Crystal; Space group; Case; Functional; Remark; Electron affinity χ [eV]; measured
(112̄0)-oriented rhombohedral CsGeCl₃ surface; -; 11.6 Å thick layer; PBE; -; 2.99; -
(110)-oriented rocksalt MgSe surface; Fm3̄m; 9.7 Å thick layer; HSE06; -; 3.73; -
MgZnSSe; P3m1; (11-20) surface, 10.1 Å film; r2SCAN; -; 3.20; -
2H-WSSe; -; sheet, 2-layer-thick film; PBE+D3(BJ); doubtful; 3.29; -
(110)-oriented AlSb surface; -; 13.1 Å thick layer; HSE06@PBE; -; 3.95; electron affinity 3.6 eV (single crystal, (110) face, 300 K)
AlGa3Te2Se2; -; sheet; PBE0@PBE; doubtful; 2.99; -
Ga₃SbTe₆; -; sheet; AM05; doubtful; 4.39; -
CuAlTe2; I-42d; (110) surface, 6.4 Å film; PBEsol; -; 5.00; -